DFT results

compound & symmetry & system & functional & remark & result \\
\hline
thortveitite-type calcium pyroarsenate & C2/m & - & r2SCAN meta-GGA & doubtful & hole effective mass (harmonic mean over directions) 2.034 m0 \\
R-phase BFO & - & under biaxial strain of -0.75% in the (0001) plane & DFT (PBEsol) & doubtful & hole effective mass (harmonic mean over directions) 2.753 m0 \\
Zn₂HgCd₃S₆ & Cm & under uniaxial strain of -1.2% in the [100] direction & DFT (PBE) & - & hole effective mass (harmonic mean over directions) 0.317 m0; total energy per atom referenced to zero strain 0.702 meV/atom; σ (uniaxial, tension positive) -0.701 GPa \\
SnTeO₄ & Cmmm & - & rSCAN & - & hole effective mass (harmonic mean over directions) 0.627 m0 \\